crystal & symmetry & system & theory & remark & E_vac − E_VBM [eV] & lab value \\
\hline
rhombohedral Ga₄InN₂As₃ & R3m, No. 160 & (112̄0)-oriented surface, 7.4 Å film & N12 & - & 4.60 & - \\
tetragonal NiCs₂Br₅ & I4mm, No. 107 & (100)-oriented surface, 18.8 Å film & PBEsol & - & 5.80 & - \\
hexagonal YH₂Cl & P6/mmm, No. 191 & (112̄0)-oriented surface, 3.8 Å film & r2SCAN & - & 6.33 & - \\
fluorite calcium difluoride & - & (311)-oriented surface, 8.2 Å film & LDA & - & 7.34 & CaF2 (Fm-3m): ionisation energy 11.96 eV (printed as work function, Fermi energy plus half the gap) \\
orthorhombic calcium zirconium trioxide & Pnma, No. 62 & (001)-oriented surface, 8.3 Å film & MS1 & - & 5.93 & - \\
dichlorodioxomolybdenum(VI) & - & free-standing 2D crystal & LDA & - & 8.23 & - \\
rhombohedral Bi₂SrLi₄ & R3̄m, No. 166 & (112̄0)-oriented surface, 4.8 Å film & PBEsol & - & 3.43 & - \\
rhombohedral ordered Mg₀.₂₅Hg₀.₇₅Se₀.₂₅Te₀.₇₅ & R3m, No. 160 & (112̄0)-oriented surface, 6.8 Å film & r2SCAN+D4 & - & 5.36 & - \\
InGaSSe2 & R3m & sheet, 2 layers & HSE06+D3(BJ) & doubtful: the run may have ended in a false, metastable or unconverged electronic or spin state & 5.05 & - \\
MgPSe₃ & - & S-on-Se substitution (S_Se) in a sheet, 1 in 24 & LDA & - & 6.11 & - \\
orthorhombic Na₂CsF₃ & Immm, No. 71 & (010)-oriented surface, 6.9 Å film & r2SCAN+SOC & - & 6.18 & - \\
monoclinic NbAuS₃ & P2₁/m, No. 11 & free-standing 2D crystal, 2 layers & r2SCAN+D3(BJ) & - & 5.76 & - \\